At the r2SCAN with spin-orbit coupling level, double perovskite Cl6Cs2InSb shows a VB-edge spin splitting Δ_v from r2SCAN of 0.000 meV, a Rashba parameter at the VBM (r2SCAN) of 0.00 eV Å, a conduction-band-edge spin splitting calculated with r²SCAN of 0.000 meV, a Rashba coupling strength α_R at the bottom of the conduction band in r2SCAN of 0.00 eV Å and a ΔE_valley (VBM, r2SCAN) of 0.000 meV.